Computed values

| compound | case | functional | remark | Bader effective charge of the Al being attacked [e] | AIM charge on the departing oxygen atom [e] | AIM charge on the oxygen atom from the reactant molecule [e] | net Bader charge on the transferring H [e] |
|---|---|---|---|---|---|---|---|
| amorphous LaAlO3 | reaction Al-O + CH3OH → Al-OCH3 + H-O of one molecule with one Al-O bond, at one 1.81 Å bond picked as typical, with the attacked Al bonded to 4 O, and the leaving O to 2 Al and 2 La at angles of 94°, 97° and 158° to the bond, in the product | r²SCAN+rVV10 | a learned potential made the glass; other bonds change too; the attacked bond doesn't fully break | 2.48 | -1.42 | -1.34 | 0.58 |